Simulation summary

Within r²SCAN ΔSCF on r²SCAN+rVV10 geometries, an O atom (in C2F3O2; bonded to C; accepting 2 H bonds from O) of the adsorbed product of the step OH* + CF3COOH → O2CCF3* + H2O on OH-terminated MgO(111) with a bridging OH density of 13.1 nm⁻² (adsorbed at an areal density of 1.09/nm²) (remark: its lab check passed, but had no case like this; the product may have lower forms; less sure, as electrons probably drifted into a level that the hole pulls down) is found to have an O 1s BE (vs. E_vac of the adsorbate-free surface, one-point calibration to experiment) of 535.39 eV, an O 1s binding energy shift relative to the substrate peak of 3.16 eV and a relaxation contribution to the O 1s chemical shift with respect to the substrate peak of 0.46 eV.